Computed values

Formula & Symmetry & Method & Magnetic moment per atom [Bohr magnetons per atom] \\
\hline
triclinic LiBeBO$_3$ & P1, no. 1 & r²SCAN & 0.00 \\
tetragonal NbGeAs & P4/nmm, no. 129 & r²SCAN+rVV10 & 0.00 \\
rhombohedral In$_3$AsSe$_3$ & R3m, no. 160 & HSE06+D3 & 0.00 \\
tetragonal BaIrN & P4/mmm, no. 123 & r²SCAN+D3 & 0.00 \\
rhombohedral Co$_3$CrO$_4$(OH)$_4$ & R3m, no. 160 & r²SCAN+rVV10 & 0.00 \\
rhombohedral HgPd$_2$Se$_3$ & R$\bar{3}$m, no. 166 & r²SCAN+rVV10 & 0.00 \\
NaBePdBr5 & Pm & r²SCAN+rVV10 & 0.00 \\
MgH2 & Pa-3 & r²SCAN & 0.00 \\